Crystal & Symmetry & Theory & min ω$_{opt}$(Γ) [1/cm] & ω$_{max}$(Γ) without LO-TO splitting [1/cm] \\
\hline
Fe$_2$PdSb$_6$ & Pnnm, #58 & r2SCAN+rVV10 & 63 & 269 \\
LaYCo$_2$C$_2$ & P-4m2, #115 & r2SCAN & 100 & 769 \\
NiPd & R-3m, #166 & r2SCAN & 129 & 235 \\